Simulation summary

2H-moly disulfide (No. 194), Cl$_\text{S}$–H$_\text{i}$, 2H phase, experimental lattice parameters, -1 charge state, Cs symmetry
functional: DFT-HSE06
average H–Mo bond length (2 bonds of the defect H, 72-site supercell, single k-point): 1.812 angstrom